First-principles data

[DFT-HSE06] trigonal Mg3Y3Rh2Zn (P31m, #157), hafnium-for-yttrium substitution (Hf_Y), 1 in 9: average DOS within approximately ±0.4 eV of the Fermi level = 0.553 states/eV per atom
[r²SCAN+rVV10] rhombohedral Hf2Zr2Ti3N7 (R3m, #160): average DOS within approximately ±0.4 eV of the Fermi level = 0.357 states/eV per atom
[rMS-RPBEl] NiPS (Pca21): average DOS within approximately ±0.4 eV of the Fermi level = 0.572 states/eV per atom
[DFT-r2SCAN] hexagonal Zr6CoSn2 (P-62m, #189), neutral missing zirconium atom (V_Zr) (13-fold site), 27-atom cell: average DOS within approximately ±0.4 eV of the Fermi level = 0.928 states/eV per atom
[WC] hexagonal CaPtP (P-6m2, #187): average DOS within approximately ±0.4 eV of the Fermi level = 0.418 states/eV per atom
[r²SCAN+D3(BJ)-ATM+SOC] tetragonal Hf4SiP (P4/mcc, #124), vanadium-for-hafnium substitution, 1 in 16: average DOS within approximately ±0.4 eV of the Fermi level = 0.422 states/eV per atom
[optB88-vdW] orthorhombic SrZn2Al5 (Immm, #71), cadmium-for-aluminum substitution (Cd_Al) (7-fold site), 1 in 20: average DOS within approximately ±0.4 eV of the Fermi level = 0.274 states/eV per atom
[BEEF-vdW] Ni6AuIn4Bi (P-6m2), Pb substituting for In (site 2 of 3), 1 in 12: average DOS within approximately ±0.4 eV of the Fermi level = 0.608 states/eV per atom
[DFT-r2SCAN] WPO5 (C2/c), As substituting for O (site 2 of 3), 1 in 20: average DOS within approximately ±0.4 eV of the Fermi level = 0.360 states/eV per atom
[DFT-HSE06] MgAg2TeSe4 (Imma), neutral Mg vacancy, 32-atom cell: average DOS within approximately ±0.4 eV of the Fermi level = 0.161 states/eV per atom
[optB88-vdW] orthorhombic BaSrAl4Ge4 (Cmmm, #65) (remark: doubtful: it relaxed to a cell whose proportions differ from the given one's by over 8%): average DOS within approximately ±0.4 eV of the Fermi level = 0.234 states/eV per atom, mixing energy relative to BaAl2Ge2 and SrAl2Ge2 in the I4/mmm structure = 1.794 meV per atom
[HSE12s] orthorhombic Pd3Cu3Sn2 (Pmm2, #25), neutral antisite copper on the palladium sublattice (Cu_Pd) (site 2 of 2), 32-atom cell: average DOS within approximately ±0.4 eV of the Fermi level = 0.270 states/eV per atom
[DFT-r2SCAN] Hf5TiMo2C4N4 (C2) (remark: doubtful: the cells may differ in a second way, such as a distortion that only some of them made, so their differences needn't come from the stated change): average DOS within approximately ±0.4 eV of the Fermi level = 0.291 states/eV per atom
[rMS-RPBEl] orthorhombic Ba3Sr2Ca (Cmmm, #65), neutral strontium interstitial (Sr_i), 24-atom cell: average DOS within approximately ±0.4 eV of the Fermi level = 1.488 states/eV per atom
[DFT-PBEsol] orthorhombic AlSi2O6 (C222, #21), neutral antisite aluminum on the silicon sublattice (Al_Si), 36-atom cell: average DOS within approximately ±0.4 eV of the Fermi level = 0.662 states/eV per atom
[DFT-PBEsol] tetragonal TiRuIrSn (I-4m2, #119), neutral antisite iridium on the ruthenium sublattice (Ir_Ru), 32-atom cell: average DOS within approximately ±0.4 eV of the Fermi level = 0.376 states/eV per atom